Calculated properties

compound & space group & system & functional & remark & result \\
\hline
monoclinic HfO$_{2}$ & P2$_{1}$/c & substitutional tantalum on the hafnium site neighboring substitutional yttrium on the hafnium site, charge -1, spin 1/2, about C1 symmetry, nucleus: Ta with 7 O at 2.00 to 2.24 Å, part of the defect and with the most spin & PBEsol on HSE06 geometries & transition-metal guests' couplings missed their lab check; much of the isotropic part may be the PAW potential's error; the PAW potential made test molecules' isotropic parts too large; the orbital term is left out, and may be large; the isotropic part lacks core polarization & isotropic part a$_{iso}$ of the ¹⁸¹Ta hyperfine tensor -266 MHz \\
TiSi$_{2}$ & Fddd & free-standing (001) slab, 1.07 nm thick,, axes chosen so that a < b < c, 5-atomic-layer slab, ordered chlorine overlayer on the upper surface, coverage 5.1 atoms nm⁻², 300 K, current in the [1$\bar{1}$0] direction & r²SCAN & not checked against measurements & width-normalised Sharvin conductance G$_{Sh}$/W 4.36 G₀/nm; ballistic Landauer conductance per cross-sectional area G/A 0.317 ×10¹⁵ S/m²; ballistic conductance per area normalized to the bulk value 0.510; conductivity relative to bulk at the same constant relaxation time 0.339 \\
amorphous In-Zn-O with In:Zn = 1:2 & - & O atom (bonded to 2 In and 2 Zn at 1.95 to 2.31 Å), no defects, quench #3 & r²SCAN & such values missed their lab check; a learned potential made the glass & ¹⁷O C_Q 2.55 MHz; EFG asymmetry parameter η 0.27 \\
the gas-phase ion-pair formation e⁻ + W(CO)5(NMe3) → W(CO)5⁻ + NMe3⁺ + e⁻ & - & - & r2SCAN-D4//ωB97X-D3(BJ) & not checked against measurements & thermochemical threshold E$_{th}$(0 K) 6.63 eV \\
RhSi & Pnma & randomly placed interstitial O atoms, 12.0 per 100 lattice sites & PBEsol & a cell changed shape, which a film might not allow & N(E$_{F}$) 0.33 states/(eV atom) \\
non-defective O atom near the HfO$_{2}$/Si(001) interface & - & 0.0 Å into the Si from interface 1, the upper (001) face of Si against HfO2, total charge +1, reaction: H in a bond of the channel → H on the interface's O & HSE06 & one path at one site in one model; an end point may not be fully relaxed; the path dips below its start; not checked against measurements & ΔE‡ (forward) 1.71 eV \\
pre-reaction complex for the gas-phase abstraction reaction Al(C$_{2}$H$_{5}$)$_{3}$ + CF$_{3}$ → Al(CH$_{3}$CH)(C$_{2}$H$_{5}$)$_{2}$ + CHF$_{3}$ & - & multiplicity: doublet & PW6B95-D3(BJ)//ωB97X-D3(BJ) & not checked against measurements & relative enthalpy ΔH at 298 K (isolated reactants taken as zero) -80.4 kJ/mol \\
rhombohedral BaTiO$_{3}$ & R3m & substitutional zinc on the titanium site & DD-RSH-CAM & - & trap level E$_{t}$ − E$_{v}$ (-2/0) 1.57 eV; trap depth E$_{c}$ − E$_{t}$ (-2/0) 3.62 eV \\
TiAlN$_{2}$ & I4$_{1}$/amd & Ar at a vacancy trap on the Al sublattice, Ar with 6 N, 3 Ti and 5 Al nearest neighbours, one Ti moved onto an Al site (Ti_Al antisite) & PBEsol on rescaled r2SCAN geometries & not checked against measurements; the small cell strains the interstitial, raising its energy; the lone vacancy reconstructs, with one Ti atom moved from its own site to a site of Al & binding energy of interstitial argon to the vacancy excluding ZPE (positive for attraction) 4.99 eV; energy released when the vacancy captures an interstitial Ar atom (positive if exothermic, with r²SCAN zero-point correction) 4.98 eV \\
cubic zinc-blende Zn$_{0.67}$Mg$_{0.33}$O with Ga substituted on 8.33% of the cation sites and 4.17% of the cation sites left vacant for charge compensation & - & unstressed, disorder represented by a single Zn$_{26}$Mg$_{16}$Ga$_{4}$O$_{48}$ quasirandom cell & LDA & not checked against measurements & unit-cell edge length a 4.496 Å \\
BN & F-43m & recoiling B atom, bonded to 4 N, 184-atom cell at 0 K, kicked along [0.34 0.92 -1], 49° from pointing at a bonded neighbour, on a line that passes 0.6 Å from the B atom 2.5 Å ahead & r2SCAN molecular dynamics & - & maximum kinetic energy of any atom other than the PKA at a recoil energy of 11.9 eV 1.6 eV; maximum kinetic energy of any atom other than the PKA at a recoil energy of 14.3 eV 1.7 eV; maximum kinetic energy of any atom other than the PKA at a recoil energy of 17.2 eV 2.4 eV; maximum kinetic energy of any atom other than the PKA at a recoil energy of 20.6 eV 3.1 eV; maximum kinetic energy of any atom other than the PKA at a recoil energy of 22.6 eV 3.3 eV; maximum kinetic energy of any atom other than the PKA at a recoil energy of 24.8 eV 2.4 eV \\
hafnon (HfSiO$_{4}$) & - & substitutional rhodium on the silicon site, chemical potentials referenced to the elemental phases & HSE06 & an unsure finite-size correction; a hybrid suits this metal reservoir poorly; not checked against measurements & E$_{f}$(q = -5, E$_{F}$ = E$_{VBM}$) 35.10 eV \\
amorphous mixed oxide of indium, gallium and zinc in the atomic proportions 1:1:4 & - & O atom (neighbours Zn at 1.94 Å (which has 4 O), Zn at 1.98 Å (4 O), Zn at 2.01 Å (4 O), Zn at 2.17 Å (5 O); 2.06 Å from the defect) at an O vacancy (charge +2; the missing O was bonded to 4 Zn; nearest metals Zn at 1.9 Å, Zn at 2.0 Å, Zn at 2.2 Å, Zn at 2.5 Å and Zn at 3.4 Å), 1 eV broadening applied, energy calibrant: measured ZnO peak & r2SCAN with a full core hole & such values missed their lab check; a learned potential made the glass; includes a lasting rearrangement of the glass & O K-edge onset energy (σ = 0.25 Mb) 531.51 eV; E$_{centroid}$ (O K-edge XAS, 528–548 eV) 538.66 eV; O K-edge NEXAFS peak position (1st of 2) 535.3 eV; absorption peak position E$_{peak}$ at the O K edge (peak 2 of 2) 543.7 eV \\
clean (111) surface of iridium & - & C atom (in CH2O; bonded to 2 H and O, and to Ir of the surface) of the adsorbed product of the step OMe* → H2C=O* + H* (earlier: OMe is adsorbed alone), θ = 0.98 nm⁻² & PBEsol ΔSCF on r2SCAN+rVV10 geometries & the product may have lower forms & C 1s BE (vs. E$_{F}$, one-point calibration to experiment) 284.46 eV \\
the gas-phase dissociative ionization e⁻ + Fe(CO)3(thf) → Fe(CO)3 + THF⁺ + 2 e⁻ & - & thf: tetrahydrofuran & B2GP-PLYP-D3(BJ)//ωB97X-D3(BJ) & not checked against measurements; spin-contaminated & thermochemical threshold E$_{th}$(0 K) 9.96 eV \\
alpha-Ge & - & substitutional sulfur neighboring the vacancy, spin state with total moment 1 μB for defect charge -1 and 0 μB for defect charge -2 & DD-r2SCAN & less sure for a partly filled level; depends on the cell's size; such values missed their lab check & E$_{em}$ for electron capture at q = -1 (vertical, if radiative) 0.20 eV; vertical electron photoionization energy of the defect in charge state -2 0.31 eV; vertical luminescence energy for valence-band hole capture, initial defect charge -2 0.39 eV; vertical optical transition energy for hole ionization at q = -1 0.50 eV \\
rutile SnO$_{2}$ & - & substitutional indium on the tin site neighboring substitutional indium on the tin site, charge 0, spin 1, about Cs symmetry, nucleus: Sn with 6 O at 2.01 to 2.16 Å, 5.13 Å from the atom with the most spin & DD-PBE0 on HSE06 geometries & the isotropic part lacks core polarization & Fermi contact term of the ¹¹⁹Sn hyperfine interaction 61.3 MHz; axial component b of the tin-119 hyperfine tensor (A∥ = A$_{iso}$ + 2b) 2.90 MHz \\
reactant complex of the gas-phase oxidative addition Rh(C2H4)Cp + H2S → RhH(C2H4)Cp(SH) & - & multiplicity = 1 & PBE0-D3(BJ)//ωB97X-D3(BJ) & not checked against measurements & relative enthalpy ΔH at 298 K (isolated reactants taken as zero) -114.1 kJ/mol \\
uncharged 180° domain wall in an SnS-type monolayer of Ge2SSe (Ge and S above, Ge and Se below) & - & started on a row with a lower metal, two walls per 6 cells & r2SCAN+rVV10 & not checked against measurements; the wall may be at a saddle, and functionals differ widely & domain wall energy (negative if stripe domains are favored) 193.74 meV/Å; maximum polar displacement between domain walls normalized to the single-domain value 1.04 \\
C-for-O substitution with extra F near the interface of a-SiO$_{2}$ capping a-InGaZnO$_{4}$ (model 2) & - & 1.9 Å deep in a-InGaZnO$_{4}$, measured from interface 1 & HISS & one site in one model; includes a wider rearrangement of the stack; an unsure charge correction; its depth differs with its charge; not checked against measurements & passivation reaction energy referenced to F$_{2}$ molecules, with the Fermi level at mid-gap of amorphous InGaZnO$_{4}$ (negative = exothermic) -2.58 eV; reaction energy of passivation by HF with release of 1/2 H$_{2}$, Fermi level at midgap of amorphous InGaZnO$_{4}$ (negative = exothermic) 0.46 eV \\
amorphous mixed oxide of indium, gallium and zinc in the atomic proportions 2:1:3 & - & O atom (neighbours Ga at 1.87 Å (which has 4 O), Ga at 1.92 Å (4 O), Zn at 2.00 Å (4 O); 1.8 Å from the defect) at an O vacancy (charge +2; the missing O was bonded to 1 In, 1 Ga and 2 Zn; nearest metals Zn at 2.2 Å, Ga at 2.3 Å, Zn at 2.4 Å, In at 2.6 Å and Zn at 3.4 Å), 1 eV broadening applied, energy calibrant: measured ZnO peak & r2SCAN with half a core hole & not checked against measurements; a learned potential made the glass & oxygen K-shell absorption cross-section σ at the spectrum's only peak 1.22 Mb \\
amorphous mixed oxide of indium, gallium and zinc in the atomic proportions 2:1:2 & - & Ga atom (with a share of the trapped electrons; neighbours O at 1.92, 1.94 and 1.97 Å; nearest metal Zn at 2.41 Å; 1.82 Å from the defect) at an O vacancy holding one H (charge -1; as H on metal; the missing O was bonded to 1 In, 1 Ga and 1 Zn; nearest metals Ga at 1.8 Å, Zn at 1.9 Å, Zn at 2.5 Å, In at 2.7 Å and Ga at 3.6 Å) & HSE06 ΔSCF on r2SCAN geometries & not checked against measurements; a learned potential made the glass; it may ionize in a larger cell; metals trap two of the electrons, and in HSE06 such forms are almost never as stable as charge +1; without the cell's charged background, about 0.2 eV higher per unit of positive charge & ΔBE(Ga 2p) relative to the Ga mean in the defect-free film -0.75 eV \\
the CsCl-type IrAl(110) / 15.8 O atoms per nm² / CsCl-type IrAl(110) junction & - & listed from the bottom up, close-packed rows parallel & r2SCAN + Landauer transport & this method missed its lab check on sharp joins of pure metals; an idealized interface; a lower structure may exist & area-normalized resistance 176 fΩ m²; ⟨R⟩, average electron reflection probability 98.2 %; ballistic Landauer conductance per unit area 0.005582 ×10¹⁵ S/m² \\
amorphous In-Ga-Zn oxide (In:Ga:Zn = 3:2:1) & - & random atom, defect-free & HSE06 ΔSCF on r2SCAN geometries & not checked against measurements; a learned potential made the glass & average In 3d binding energy shift of 16 sites with respect to the In average in the defect-free film 0.05 eV; lowest of 16 site-resolved indium 3d binding-energy shifts, with the indium mean in the defect-free film taken as zero -0.52 eV; ΔBE(In 3d) relative to the In mean in the defect-free film (max of 16 sites) 0.49 eV; In 3d binding energy shift scatter (1σ, 16 sites) 0.25 eV; avg. ΔBE(In 3d) (7 sites bonded to 5 O, vs. mean In BE of the defect-free film) 0.17 eV; avg. ΔBE(In 3d) (8 sites bonded to 6 O, vs. mean In BE of the defect-free film) -0.08 eV \\